Calculated properties

Ba<sub>3</sub>GeO<sub>5</sub> in I4/mcm, holes / r2SCAN+SOC / (PF/τ)_max (300 K) 43 ×10¹⁰ W/(m K² s) / (PF/τ)_max (600 K) 75 ×10¹⁰ W/(m K² s) / (PF/τ)_max (900 K) 87 ×10¹⁰ W/(m K² s)
TiRhAs in Pnma, holes / r2SCAN+SOC (remark: The undoped crystal's own electrons and holes change the coefficient by 10 μV/K or more up to 10²¹ per cm³ at 300 K, up to 10²¹ at 600 K and up to 10²¹ at 900 K, and the second set's often at heavier doping and lower temperature too. Those values hang on the overlap, and on giving electrons and holes the same relaxation time. r2SCAN can close a real gap. HSE06 gives these bands no gap) / (PF/τ)_max (300 K) 14 ×10¹⁰ W/(m K² s) / (PF/τ)_max (600 K) 15 ×10¹⁰ W/(m K² s) / (PF/τ)_max (900 K) 10 ×10¹⁰ W/(m K² s)
Ag<sub>2</sub>GeTeS<sub>2</sub> in Imm2, holes / HSE06+SOC / (PF/τ)_max (300 K) 5.0 ×10¹⁰ W/(m K² s) / (PF/τ)_max (600 K) 13 ×10¹⁰ W/(m K² s) / (PF/τ)_max (900 K) 24 ×10¹⁰ W/(m K² s)
strontium phosphide Sr<sub>3</sub>P<sub>4</sub> in Fdd2, holes / r2SCAN+SOC (remark: The undoped crystal's own electrons and holes change the coefficient by 10 μV/K or more up to 10¹⁸ per cm³ at 900 K, and the second set's often at heavier doping and lower temperature too. Those values hang on the gap, and on giving electrons and holes the same relaxation time. r2SCAN usually makes a gap too narrow. HSE06 gives these bands a gap of 1.49 eV) / (PF/τ)_max (300 K) 17 ×10¹⁰ W/(m K² s) / (PF/τ)_max (600 K) 25 ×10¹⁰ W/(m K² s) / (PF/τ)_max (900 K) 27 ×10¹⁰ W/(m K² s)
bismuth iridium telluride BiIrTe in P2<sub>1</sub>3, holes / HSE06+SOC / maximum power factor divided by relaxation time at 300 K with a Seebeck coefficient magnitude of at least 100 μV/K 14 ×10¹⁰ W/(m K² s)
ruthenium titanium silicide Ru<sub>2</sub>TiSi in Fm-3m, holes / r2SCAN+SOC (remark: The undoped crystal's own electrons and holes change the coefficient by 10 μV/K or more up to 10¹⁹ per cm³ at 300 K, up to 10¹⁹ at 600 K and up to 10²⁰ at 900 K, and the second set's often at heavier doping and lower temperature too. Those values hang on the gap, and on giving electrons and holes the same relaxation time. HSE06 gives these bands a gap of 0.71 eV) / (PF/τ)_max (300 K) 5.5 ×10¹⁰ W/(m K² s) / (PF/τ)_max (600 K) 16 ×10¹⁰ W/(m K² s) / (PF/τ)_max (900 K) 28 ×10¹⁰ W/(m K² s)
Ag5AsSe4 in P1, electrons / HSE06+SOC / maximum power factor divided by relaxation time at 300 K with a Seebeck coefficient magnitude of at least 100 μV/K 6.1 ×10¹⁰ W/(m K² s)
Ag<sub>2</sub>Ga<sub>2</sub>TeSe<sub>3</sub> in C2, electrons in the conduction band / r2SCAN+SOC / (PF/τ)_max (300 K) 1.2 ×10¹⁰ W/(m K² s) / (PF/τ)_max (600 K) 3.3 ×10¹⁰ W/(m K² s) / (PF/τ)_max (900 K) 5.9 ×10¹⁰ W/(m K² s)
BaSrZr2O6 in Cmmm, electrons / r2SCAN+SOC / (PF/τ)_max (300 K) 8.6 ×10¹⁰ W/(m K² s) / (PF/τ)_max (600 K) 32 ×10¹⁰ W/(m K² s) / (PF/τ)_max (900 K) 62 ×10¹⁰ W/(m K² s)
BaLaAuTeSe<sub>2</sub> in Cmcm, electrons in the conduction band / HSE06+SOC / (PF/τ)_max (300 K) 6.4 ×10¹⁰ W/(m K² s) / (PF/τ)_max (600 K) 16 ×10¹⁰ W/(m K² s) / (PF/τ)_max (900 K) 26 ×10¹⁰ W/(m K² s)
cesium copper bromide CsCu<sub>2</sub>Br<sub>3</sub> in Cmcm, holes / HSE06+SOC / (PF/τ)_max (300 K) 5.2 ×10¹⁰ W/(m K² s) / (PF/τ)_max (600 K) 10 ×10¹⁰ W/(m K² s) / (PF/τ)_max (900 K) 12 ×10¹⁰ W/(m K² s)
CaCl2-type CaBr<sub>2</sub> in Pnnm, holes / r2SCAN+SOC / (PF/τ)_max (300 K) 6.9 ×10¹⁰ W/(m K² s) / (PF/τ)_max (600 K) 20 ×10¹⁰ W/(m K² s) / (PF/τ)_max (900 K) 27 ×10¹⁰ W/(m K² s)